{"compound": "YCu6O8", "space_group": "Fm-3m", "system": "N_O center, 1/32 substitution", "method": "hybrid DFT (HSE06)", "density of states within about 0.4 eV of the Fermi energy [states/eV per atom]": 0.326}